Nb₂VC₂ (space group R3m)
functional: r2SCAN meta-GGA
ρ_calc: 7.17 g/cc
crystal binding energy relative to isolated atoms: 7.14 eV atom⁻¹
DOS at the Fermi level: 0.42 per eV per atom

Ni₅F₁₂ (space group Cmmm)
functional: r2SCAN+U
ρ_calc: 4.59 g/cc
ΔE vs. competing phases: 27 meV per atom